{"formula": "NaBa₂Sr₂B₃N₆", "sg": "Fmmm", "xc": "SevenNet-l3i5 (machine-learned potential)", "volume [Å³/atom]": 16.8}
{"formula": "K₄Au₂PBi", "sg": "Amm2", "case": "under uniaxial strain of -1% in the [100] direction", "xc": "r²SCAN", "energy relative to the unstrained cell [meV/atom]": 0.142, "uniaxial stress, positive in tension [GPa]": -0.122}
{"formula": "RuFe2AlC", "sg": "P4/mmm", "case": "spins up-up-down", "xc": "WC", "calculated band gap [eV]": 0.00}
{"formula": "Ba₆ZrO₈", "sg": "Fm3̄m", "xc": "LDA", "energy of formation [eV/atom]": -3.03}
{"formula": "Cu₂MnSiSSe₃", "sg": "Cm", "case": "using the Cu₂CdSiSSe₃ cell parameters", "xc": "r²SCAN", "shear modulus (Hill average) [GPa]": 27.05, "Young's modulus (Hill average) [GPa]": 70.58, "largest spin moment on one atom [μB]": 4.395, "Poisson's ratio (Hill average)": 0.304, "longitudinal speed of sound in a polycrystal [km/s]": 4.566, "transverse speed of sound in a polycrystal [km/s]": 2.420}
{"formula": "ScAg₃As₂O₈", "sg": "C2/m", "case": "+1.6% biaxial strain parallel to (100)", "xc": "MS2", "mean electron mass [m_e]": 0.37}
{"formula": "LiYbS2", "sg": "R-3m", "xc": "PBEsol", "volume [Å³/atom]": 18.8}
{"formula": "UPdGe", "sg": "P-62m", "xc": "HSE06", "density of states within about 0.2 eV of the Fermi level [states/eV per atom]": 0.515, "spin polarisation near the Fermi level [%]": 37.74, "largest spin moment on one atom [μB]": 2.341}